Simulation summary

| Compound | Case | Method | Remark | ¹⁷O NMR quadrupolar coupling parameter C_Q [MHz] |
|---|---|---|---|---|
| non-crystalline In–Ga–Zn oxide with [In]:[Ga]:[Zn] = 1:2:1 | O atom (bonded to 1 In, 2 Ga and 1 Zn; 2.51 Å from the defect) at an O vacancy holding one H (charge -1; as H on metal; the missing O was bonded to 1 Ga and 3 Zn; nearest metals Zn at 1.7 Å, Zn at 1.8 Å, Zn at 2.3 Å, Ga at 2.8 Å and In at 3.5 Å) | LAK on r2SCAN geometries | such values missed their lab check; a learned potential made the glass; metals trap two of the electrons, and in HSE06 such forms are almost never as stable as charge +1; the sign means little, as η is near 1 | 2.28 |